DFT results

[r2SCAN] Ba3Y2O5F2 (I4/mmm, #139): energy above hull = 21 meV/atom, cohesive energy = 6.10 eV/atom, density = 5.40 g/cm³
[r2SCAN] Sr7H12Br2 (P-6, #174): energy above hull = 0.0 meV/atom, cohesive energy = 3.00 eV/atom, density = 3.73 g/cm³
[r2SCAN] CaGeWO6 (P-31c): energy above hull = 92 meV/atom, cohesive energy = 5.87 eV/atom, density = 5.86 g/cm³, formation energy with spin-orbit coupling = -2.425 eV/atom
[r2SCAN+U] Sr6Ni5O15 (R32): energy above hull = 9 meV/atom, density = 5.46 g/cm³
[r2SCAN+rVV10] RbAuBr2Cl2 (C2/c, #15): energy above hull = 0.0 meV/atom, cohesive energy = 2.74 eV/atom, density = 4.77 g/cm³, formation energy with spin-orbit coupling = -1.037 eV/atom [measured: RbAuBr2Cl2 (phase not stated): density = 4.51 g/cm³ (pycnometry)]
[r2SCAN] KNa3WO5 (C2/m, #12): energy above hull = 0.0 meV/atom, cohesive energy = 4.79 eV/atom, density = 4.22 g/cm³, formation energy with spin-orbit coupling = -2.160 eV/atom
[r2SCAN] SrSbF7 (P-1, #2): energy above hull = 0.0 meV/atom, cohesive energy = 4.29 eV/atom, density = 4.24 g/cm³, formation energy with spin-orbit coupling = -3.115 eV/atom
[r2SCAN+U] monoclinic BiCrO3: energy above hull = 20 meV/atom, density = 8.62 g/cm³, formation energy with spin-orbit coupling = -1.762 eV/atom [measured: density = 8.715 g/cm³ (perovskite, from unit-cell volume)]